First-principles data

The (10-10) surface of La2IrAg in R-3m (12.1 Å film) was studied in optB88-vdW (remark: doubtful: the cells may differ in a second way, such as a distortion that only some of them made, so their differences needn't come from the stated change), where its E_vac − EF equals 2.36 eV. Within GGA-PBEsol, a (11-20) slab of SmNaSe₂ in R-3m, rhombohedral (d_slab = 6.3 Å) is found to have an E_vac − EF of 4.28 eV. A (11-20) slab of Ni₃PtCo₄ in R3m, rhombohedral (d_slab = 5.1 Å) was studied in r²SCAN, where its E_vac − EF equals 4.56 eV. Within TASK, a sheet of Ta₂BSe₂ in R-3m, rhombohedral (layer count 3) (remark: doubtful) is found to have an E_vac − EF of 5.13 eV. A (0001) film of Pt2Cu (about 13 Å thick, with Pd for the outermost Pt) was studied in r²SCAN, where its E_vac − EF equals 5.20 eV. Within HSEsol, the (0001) surface of trigonal Te in P3121 (4.0 Å film) (remark: doubtful) is found to have an E_vac − EF of 4.29 eV. In the lab, Te (P3121) shows a work function of 4.73 eV (approximate, photoelectric threshold). Within optB88-vdW, a (10-10) film of InRuSc (thickness t ≈ 11 Å (ordered-cell indices), Si substitution at the outermost In sites) is found to have an E_vac − EF of 4.47 eV. Within r²SCAN, a (11-20) slab of AgAu₂Nb in R3m, rhombohedral (d_slab = 7.3 Å) is found to have an E_vac − EF of 4.48 eV. Within HISS+SOC, a (100) slab of Al₄NiLa₂Ge₂ in I4/mmm, tetragonal (d_slab = 4.2 Å) is found to have an E_vac − EF of 3.78 eV. A (11-20) slab of ZnHf₂N in R-3m, rhombohedral (d_slab = 4.8 Å) was studied in r²SCAN+SOC, where its E_vac − EF equals 3.71 eV. Within r²SCAN, the (100) surface of CoIn2 in Fddd (7.7 Å film) (remark: doubtful: the cells may differ in a second way, such as a distortion that only some of them made, so their differences needn't come from the stated change) is found to have an E_vac − EF of 3.98 eV. A (110) slab of Sn₄Ni₂Pd in C2/m, monoclinic (d_slab = 3.9 Å) was studied in GGA-PBEsol, where its E_vac − EF equals 4.52 eV.